DFT results

Li₃Br₂Cl (No. 36) | r²SCAN+rVV10, at 0 K, by one route | P_s: 27.2 μC cm⁻²
6H hexagonal perovskite barium germanate | r²SCAN, of the electrons alone, at long wavelengths | refraction index: 2.111 | birefringence Δn: 0.018; vs expt.: BaGeO3 (hexagonal): refractive index = 1.726 (at 589 nm, greatest principal value)
AuScY (No. 62) | PBEsol, quasi-harmonic to first order | orientationally averaged linear TEC α at T = 300 K (GGA-PBEsol): 10.6 ppm/°C | PBEsol mean coefficient of linear thermal expansion (CLTE) between 300 and 1000 K: 10.9 ppm/°C | Grüneisen γ (PBEsol, 300 K): 1.45 | (∂P/∂T)_V at 300 K from PBEsol: 2.57 MPa/K
ordered Ba₀.₅Ca₀.₅As (No. 189), temperature: 300 | Boltzmann equation in PET-MAD, on a structure that the potential relaxed and DFT didn't | mean LTC at 300 K (phonon Boltzmann equation, machine-learned force field): 1.51 W/(m K) | κ_L along the highest-κ_L direction (BTE, MLIP, 300 K): 1.53 W/(m K) | lattice contribution to the thermal conductivity at 300 K, minimized over direction (Boltzmann equation, ML interatomic potential): 1.46 W/(m K) | ratio of κ_L along the most conductive direction to that along the least conductive at 300 K (Boltzmann transport, ML interatomic potential): 1.05 | mean lattice contribution to the thermal conductivity at 300 K with all elements monoisotopic (Boltzmann equation, machine-learnt potential): 1.51 W/(m K) | mean frequency-normalised phonon linewidth at 300 K from MLIP-based Boltzmann transport: 3.0 %
CaLiAs (No. 187), temperature: 300, grain: 50 | Boltzmann equation in PET-MAD, on a structure that the potential relaxed and DFT didn't | mean LTC at 300 K (phonon Boltzmann equation, machine-learned force field): 3.12 W/(m K) | κ_L along the highest-κ_L direction (BTE, MLIP, 300 K): 3.76 W/(m K) | lattice contribution to the thermal conductivity at 300 K, minimized over direction (Boltzmann equation, ML interatomic potential): 2.80 W/(m K) | ratio of κ_L along the most conductive direction to that along the least conductive at 300 K (Boltzmann transport, ML interatomic potential): 1.34 | mean lattice contribution to the thermal conductivity at 300 K with all elements monoisotopic (Boltzmann equation, machine-learnt potential): 3.16 W/(m K) | mean frequency-normalised phonon linewidth at 300 K from MLIP-based Boltzmann transport: 2.5 %
KNaNb2O6 (R3) | r²SCAN+rVV10 | ΔH_f: -2.79 eV per atom
Sc₂Cs₃Cl₉ (No. 167) | r²SCAN+rVV10 | low-frequency dielectric constant: 6.2
SnP₂Se₆ (No. 146) | r²SCAN+rVV10 | calculated smallest valence-to-conduction band separation at the same k-point: 1.13 eV
BaNa₂O₂ (No. 164) | HSE | calculated smallest valence-to-conduction band separation at the same k-point: 4.47 eV
SnCaN₂ (No. 166) | r²SCAN | conduction-band density of states effective mass: 0.20 mₑ | smallest principal value of the conduction-band effective mass tensor: 0.20 mₑ | m*_e along the heaviest axis: 0.23 mₑ | interband spacing to the next-higher band at the electron band edge: 2.34 eV | hole DOS mass: 2.89 mₑ | hole effective mass in the lightest direction: 0.64 mₑ
LuCuSeS (P3m1) | r²SCAN | electron band mass: 0.68 mₑ
CaCuO2 (P4/mmm) | HSE | Heyd–Scuseria–Ernzerhof (HSE06) energy gap E_g: 2.38 eV; vs expt.: band gap = 1.5 eV